compound, space group, functional, result
LaYAg2As4, P4mm, r2SCAN, field gradient Vzz (La) 4.05 ×10²¹ V/m²; field gradient's asymmetry (La) 0.00; quadrupole coupling size (La) 20.2 MHz; highest NQR line (La) 4.33 MHz; field gradient Vzz (Y) 2.47 ×10²¹ V/m²; field gradient's asymmetry (Y) 0.00
Rb(NH3)2Br, C2/c, r²SCAN+rVV10, field gradient Vzz (Rb) 1.97 ×10²¹ V/m²; field gradient's asymmetry (Rb) 0.82; quadrupole coupling size (Rb) 6.34 MHz; highest NQR line (Rb) 3.51 MHz; field gradient Vzz (N) -7.38 ×10²¹ V/m²; field gradient's asymmetry (N) 0.06
Zr4Ru2Rh, R-3m, r2SCAN, field gradient Vzz (Ru) -0.58 ×10²¹ V/m²; field gradient's asymmetry (Ru) 0.00; quadrupole coupling size (Ru) 6.45 MHz; highest NQR line (Ru) 1.93 MHz; field gradient Vzz (Rh) -1.93 ×10²¹ V/m²; field gradient's asymmetry (Rh) 0.00
Zr5Cu4Zn, P4/mmm, r2SCAN, field gradient Vzz (Zn) -0.11 ×10²¹ V/m²; field gradient's asymmetry (Zn) 0.00; quadrupole coupling size (Zn) 0.311 MHz; highest NQR line (Zn) 0.093 MHz
C2H10Cl4CuN2, P21/c, r²SCAN+rVV10, field gradient Vzz (N) 2.24 ×10²¹ V/m²; field gradient's asymmetry (N) 0.16; quadrupole coupling size (N) 1.11 MHz; highest NQR line (N) 0.874 MHz; field gradient Vzz (Cu) -10.4 ×10²¹ V/m²; field gradient's asymmetry (Cu) 0.03
Ca2PdCu3Sb4, P-4m2, r2SCAN, field gradient Vzz (Ca) 0.66 ×10²¹ V/m²; field gradient's asymmetry (Ca) 0.68; quadrupole coupling size (Ca) 0.650 MHz; highest NQR line (Ca) 0.133 MHz; field gradient Vzz (Pd) 0.42 ×10²¹ V/m²; field gradient's asymmetry (Pd) 0.00
Ba2Pt8P, Amm2, r2SCAN, field gradient Vzz (Ba) 5.08 ×10²¹ V/m²; field gradient's asymmetry (Ba) 0.70; quadrupole coupling size (Ba) 29.0 MHz; highest NQR line (Ba) 15.6 MHz; field gradient Vzz (P) 2.65 ×10²¹ V/m²; field gradient's asymmetry (P) 0.33
NdCo4B4, P42/n, r2SCAN, field gradient Vzz (Co) -2.14 ×10²¹ V/m²; field gradient's asymmetry (Co) 0.80; quadrupole coupling size (Co) 21.8 MHz; highest NQR line (Co) 4.35 MHz; field gradient Vzz (B) 1.18 ×10²¹ V/m²; field gradient's asymmetry (B) 0.54
PdGeSb, P21/c, r2SCAN, field gradient Vzz (Pd) 2.57 ×10²¹ V/m²; field gradient's asymmetry (Pd) 0.67; quadrupole coupling size (Pd) 41.1 MHz; highest NQR line (Pd) 11.5 MHz; field gradient Vzz (Ge) 12.3 ×10²¹ V/m²; field gradient's asymmetry (Ge) 0.80
Sr2SnGeSe4, P2/m, r²SCAN+rVV10, field gradient Vzz (Sn) 0.61 ×10²¹ V/m²; field gradient's asymmetry (Sn) 0.09; field gradient Vzz (Ge) 0.56 ×10²¹ V/m²; field gradient's asymmetry (Ge) 0.29; quadrupole coupling size (Ge) 2.64 MHz; highest NQR line (Ge) 0.436 MHz
GdY2PdPt2In3, Amm2, r2SCAN, field gradient Vzz (Gd) 7.73 ×10²¹ V/m²; field gradient's asymmetry (Gd) 0.46; quadrupole coupling size (Gd) 238 MHz; highest NQR line (Gd) 123 MHz; field gradient Vzz (Y) 4.16 ×10²¹ V/m²; field gradient's asymmetry (Y) 0.32
Ti2Nb5, I4/mmm, r2SCAN, field gradient Vzz (Ti) -0.16 ×10²¹ V/m²; field gradient's asymmetry (Ti) 0.22; quadrupole coupling size (Ti) 0.982 MHz; highest NQR line (Ti) 0.209 MHz
MgOsF6, R-3, r2SCAN, field gradient Vzz (Mg) -0.59 ×10²¹ V/m²; field gradient's asymmetry (Mg) 0.31; quadrupole coupling size (Mg) 2.85 MHz; highest NQR line (Mg) 0.839 MHz; field gradient Vzz (F) 15.0 ×10²¹ V/m²; field gradient's asymmetry (F) 0.22
Sr3Cu2O7, I4/mmm, r2SCAN, field gradient Vzz (Cu) 2.81 ×10²¹ V/m²; field gradient's asymmetry (Cu) 0.00; quadrupole coupling size (Cu) 14.9 MHz; highest NQR line (Cu) 7.47 MHz
Co5GaAl2B2, P4/mbm, r2SCAN, field gradient Vzz (Ga) 1.66 ×10²¹ V/m²; field gradient's asymmetry (Ga) 0.00; quadrupole coupling size (Ga) 6.88 MHz; highest NQR line (Ga) 3.44 MHz; field gradient Vzz (Al) 1.03 ×10²¹ V/m²; field gradient's asymmetry (Al) 0.62
HfNi5As, P4/mmm, r2SCAN, field gradient Vzz (Hf) 2.53 ×10²¹ V/m²; field gradient's asymmetry (Hf) 0.00; quadrupole coupling size (Hf) 206 MHz; highest NQR line (Hf) 44.2 MHz; field gradient Vzz (As) 8.26 ×10²¹ V/m²; field gradient's asymmetry (As) 0.00
CsSnBrCl2, I4/mcm, r²SCAN+rVV10, field gradient Vzz (Br) 21.8 ×10²¹ V/m²; field gradient's asymmetry (Br) 0.00; quadrupole coupling size (Br) 163 MHz; highest NQR line (Br) 81.5 MHz; field gradient Vzz (Cl) 9.61 ×10²¹ V/m²; field gradient's asymmetry (Cl) 0.05
V2Ni5Ir2, P-1, r2SCAN, field gradient Vzz (V) -2.46 ×10²¹ V/m²; field gradient's asymmetry (V) 0.44; quadrupole coupling size (V) 3.09 MHz; highest NQR line (V) 0.649 MHz
Y6Sb5Te, C2/m, r²SCAN+rVV10, field gradient Vzz (Te) -0.42 ×10²¹ V/m²; field gradient's asymmetry (Te) 0.70
Ca2Os2Ge2C, C2/m, r2SCAN, field gradient Vzz (Ca) -0.69 ×10²¹ V/m²; field gradient's asymmetry (Ca) 0.59; quadrupole coupling size (Ca) 0.681 MHz; highest NQR line (Ca) 0.141 MHz; field gradient Vzz (Ge) 10.1 ×10²¹ V/m²; field gradient's asymmetry (Ge) 0.61
MgGe3Br8, R-3m, r²SCAN+rVV10, field gradient Vzz (Mg) 0.049 ×10²¹ V/m²; field gradient's asymmetry (Mg) 0.00; quadrupole coupling size (Mg) 0.234 MHz; highest NQR line (Mg) 0.070 MHz; field gradient Vzz (Ge) 0.75 ×10²¹ V/m²; field gradient's asymmetry (Ge) 0.10
ZrV6Ge6, P6/mmm, r2SCAN, field gradient Vzz (Zr) -2.51 ×10²¹ V/m²; field gradient's asymmetry (Zr) 0.00; quadrupole coupling size (Zr) 10.7 MHz; highest NQR line (Zr) 3.20 MHz; field gradient Vzz (V) -6.16 ×10²¹ V/m²; field gradient's asymmetry (V) 0.69
Ba3ZnB5O10(PO4), Pmn21, r2SCAN, field gradient Vzz (Zn) 4.61 ×10²¹ V/m²; field gradient's asymmetry (Zn) 0.43; quadrupole coupling size (Zn) 13.6 MHz; highest NQR line (Zn) 3.95 MHz; field gradient Vzz (P) 0.66 ×10²¹ V/m²; field gradient's asymmetry (P) 0.84
Y3ScSi2C, Immm, r2SCAN, field gradient Vzz (Sc) -12.7 ×10²¹ V/m²; field gradient's asymmetry (Sc) 0.02; quadrupole coupling size (Sc) 67.5 MHz; highest NQR line (Sc) 14.5 MHz; field gradient Vzz (Si) -1.81 ×10²¹ V/m²; field gradient's asymmetry (Si) 0.82
Ba2Pd4Sb3P, P-4m2, r2SCAN, field gradient Vzz (Ba) 0.66 ×10²¹ V/m²; field gradient's asymmetry (Ba) 0.17; quadrupole coupling size (Ba) 3.77 MHz; highest NQR line (Ba) 1.89 MHz; field gradient Vzz (P) -5.74 ×10²¹ V/m²; field gradient's asymmetry (P) 0.00
Sr(OH)I, Pnma, r2SCAN, field gradient Vzz (Sr) 7.84 ×10²¹ V/m²; field gradient's asymmetry (Sr) 0.80; quadrupole coupling size (Sr) 57.8 MHz; highest NQR line (Sr) 9.11 MHz; field gradient Vzz (O) 13.1 ×10²¹ V/m²; field gradient's asymmetry (O) 0.02
PbHgTeO6, P-31c, r2SCAN, field gradient Vzz (Pb) 22.3 ×10²¹ V/m²; field gradient's asymmetry (Pb) 0.00; field gradient Vzz (Te) 3.94 ×10²¹ V/m²; field gradient's asymmetry (Te) 0.00; field gradient Vzz (O) -12.1 ×10²¹ V/m²; field gradient's asymmetry (O) 0.65
C12H11BrN2O, P-1, r²SCAN+rVV10, field gradient Vzz (O) -13.9 ×10²¹ V/m²; field gradient's asymmetry (O) 0.43; quadrupole coupling size (O) 8.62 MHz; highest NQR line (O) 2.50 MHz; field gradient Vzz (Br) 73.1 ×10²¹ V/m²; field gradient's asymmetry (Br) 0.09
KBaUCl6, P-31c, r²SCAN+U, field gradient Vzz (K) 0.68 ×10²¹ V/m²; field gradient's asymmetry (K) 0.00; quadrupole coupling size (K) 0.997 MHz; highest NQR line (K) 0.498 MHz; field gradient Vzz (Ba) 6.44 ×10²¹ V/m²; field gradient's asymmetry (Ba) 0.00
YCo2Al10, Cmcm, r2SCAN, field gradient Vzz (Y) 1.36 ×10²¹ V/m²; field gradient's asymmetry (Y) 0.09; field gradient Vzz (Co) -0.49 ×10²¹ V/m²; field gradient's asymmetry (Co) 0.95; quadrupole coupling size (Co) 5.01 MHz; highest NQR line (Co) 0.969 MHz
CaRh3GeSi, P-6m2, r2SCAN, field gradient Vzz (Ca) 1.30 ×10²¹ V/m²; field gradient's asymmetry (Ca) 0.00; quadrupole coupling size (Ca) 1.28 MHz; highest NQR line (Ca) 0.274 MHz; field gradient Vzz (Rh) 5.92 ×10²¹ V/m²; field gradient's asymmetry (Rh) 0.05
Li3LuSb2, P-3m1, r2SCAN, field gradient Vzz (Lu) -2.80 ×10²¹ V/m²; field gradient's asymmetry (Lu) 0.00; quadrupole coupling size (Lu) 236 MHz; highest NQR line (Lu) 50.6 MHz; field gradient Vzz (Sb) 0.00 ×10²¹ V/m²